Computed values

r2SCAN+rVV10 predicts that a C atom (bonded to 3 H and C; C-C 1.53 Å; one of 3 alike) of intact adsorbed Hf(NEtMe)4 on Mo(110)-(2×1)-O (θ = 1/2, 3-fold hollow sites) (surface concentration Γ = 0.55 nm⁻²) (remark: at best metastable, as a reacted form is lower) has a r(C-H) of 1.09 Å and a height z (z = 0 at the top heavy atom of the adsorbate-free surface) of 3.5 Å. LAK on r2SCAN geometries gives a Ga atom (neighbours O at 1.80, 1.83 and 1.89 Å; H at 1.58 Å; nearest metal Zn at 2.82 Å; 1.58 Å from the defect) at an O vacancy holding one H (charge 0; as H on metal; the missing O was bonded to 2 Ga and 1 Zn; nearest metals Ga at 1.8 Å, Ga at 1.8 Å, Zn at 1.9 Å, Zn at 3.3 Å and Zn at 3.4 Å) in a-GaZnO (Ga:Zn = 1:5) (remark: a learned potential made the glass; it may ionize in a larger cell; this form is never the stable one in HSE06) a s-orbital spin population in the atom's PAW sphere of 0.000 electrons, a p-orbital spin population in the atom's PAW sphere of 0.004 electrons and a spin-up minus spin-down d occupation in the atom's PAW sphere of 0.009 electrons.